Computed values

We ran r2SCAN on an O atom (bonded to 1 In and 2 Ga; 3.10 Å from the defect) at interstitial H (charge +1; as a hydroxyl; nearest metals Ga at 2.4 Å, In at 2.7 Å, Ga at 3.3 Å, Zn at 3.5 Å and Ga at 3.7 Å) in amorphous InGaZnO4 of low density (4.75 g/cm³) (remark: not checked against measurements; a learned potential made the glass; without the cell's charged background, about 0.2 eV higher per unit of positive charge; with the core hole its sign may differ) and found that its initial-state ΔBE(O 1s) vs. the O mean in the defect-free film is -0.09 eV and its O 1s BE shift (initial state only, same atom, defective minus pristine) is 0.04 eV.

When the gas-phase reaction HfF4(NMe3) → HfF4 + NMe3 is calculated with a collision-limit estimate on r2SCAN-D4//PBE0-D3(BJ) (remark: not checked against measurements), the upper-bound log10 k(p→∞) at 200 °C, with k in s⁻¹ is 6.0, the upper-bound log10 k(p→∞) at 300 °C, with k in s⁻¹ is 8.1 and the upper-bound log10 k(p→∞) at 400 °C, with k in s⁻¹ is 9.6.

We ran rev-vdW-DF2 on the reaction MoH2(EtCp)2* + O* → MoH2(EtCp)* + cyclo[C(CH2CH3)(O)CHCHCHCH]* on Mo(110) (remark: this method puts whole depositions too far uphill) and found that its reaction energy for separately adsorbed reactants and products is 1.18 eV.

We ran r2SCAN with semicore states on a Ga atom (bonded to 5 O at 1.90 to 1.95 Å) in amorphous In-Ga-Zn-O (In:Ga:Zn = 2:1:2) (defect-free, quenched sample 3) (remark: such values missed their lab check; a learned potential made the glass) and found that its gallium-71 quadrupolar coupling C_Q is 20.9 MHz.

When the gas-phase ion-pair dissociation e⁻ + NbBr₃ → NbBr₂⁺ + Br⁻ + e⁻ is calculated with CCSD(T)//ωB97X-D3(BJ) (remark: not checked against measurements), the thermodynamic threshold energy at 0 K is 8.32 eV.

We ran binary-encounter-Bethe (BEB) theory on Hartree-Fock orbitals with an ωB97M-V threshold on gaseous SnH3Cl (name: chlorotrihydridotin) and found that its peak total electron-impact ionisation cross-section is 8.46 Å².

When a random diamond-cubic Si0.75Ge0.25 alloy is calculated with r2SCAN, the lattice parameter (a) is 5.496 angstrom, the mean nearest-neighbour Ge-Ge distance is 2.438 angstrom, the mean Ge-Si bond length is 2.398 angstrom and the mean nearest-neighbour Si-Si distance is 2.362 angstrom.

When Mo(NtBu)2(NMe2)2 adsorbed on Si(100)-(2×1), with one H on each dimer atom (coverage 0.42 per nm², intact) is calculated with rev-vdW-DF2//r2SCAN+rVV10 (remark: not checked against measurements), the E_ads (negative for stable adsorption) is -0.63 eV.

When layered hexagonal (held flat) Al0.75Sc0.25N with Lu on 2.08% of the cation sites (stress-free, one quasi-random Al35Sc12LuN48 cell) is calculated with HSE06 on r2SCAN+rVV10 geometries (remark: this method missed its lab check), the theoretical Eg (counting any defect levels) is 3.01 eV.

We ran LAK + Boltzmann transport with a constant mean free path on P4 Zr7 in No. 12 (r2SCAN structure, axes b < c < a) (remark: not checked against measurements) and found that its orbital magnetoresistance with the field perpendicular to the current (three-axis average, field × mean free path = 100 T nm) is 3.8 %, its orbital magnetoresistance with the field perpendicular to the current (three-axis average, field × mean free path = 1000 T nm) is 89 %, its orbital contribution to the longitudinal magnetoresistance at Bλ = 100 T nm, averaged over x, y and z is 2.0 % and its orbital contribution to the longitudinal magnetoresistance at Bλ = 1000 T nm, averaged over x, y and z is 32 %.

We ran r2SCAN on the coincidence interface of CoAl(110) with Si-terminated 3C-SiC(111) (matched at 8:11 surface cells, rotated by 12.4°, SiC strained by 3.1% and -3.3%) (remark: this method missed its lab check; an idealized interface; the interface was relaxed in a higher electronic state; its electronic or magnetic state is unsure) and found that its work of adhesion is 3.33 J m-2.

When a gadolinium-for-hafnium substitution (Gd_{Hf}) in ordered Hf₀.₅Zr₀.₅O₂ in No. 65 is calculated with r2SCAN with HSE06 band edges + a polaron self-interaction correction (remark: the host's gap may be too narrow; this method missed its lab check; 4f levels left out), the ε(−/0) − Ev is 0.59 eV and the Ec − ε(−/0) is 4.71 eV.